Task: estimate the r²SCAN+rVV10 result for an adsorbed molybdenum cluster of 6 atoms on single-layer WS2 (lowest-energy flat-lying configuration) (remark: the program warned about an electronic state).
Answer: shortest Mo-Mo internuclear distance in the cluster 2.13 Å, shortest interatomic distance to S in the surface 2.39 Å, net Bader charge of the cluster 1.39 e, net Hirshfeld spin moment of the cluster 1.6 μB and E_adh, frozen free-cluster reference (positive = bound) 4.26 eV

Q: What does r²SCAN+rVV10 give for a 4-atom Mo cluster on Ir(111) (lowest heaped or upright form)?
A: The shortest Mo-Mo internuclear distance in the cluster is 2.41 Å, the shortest interatomic distance to Ir in the surface is 2.48 Å, the net Bader charge of the cluster is 1.96 e, the net Hirshfeld spin moment of the cluster is 0.0 μB and the E_adh, frozen free-cluster reference (positive = bound) is 13.25 eV.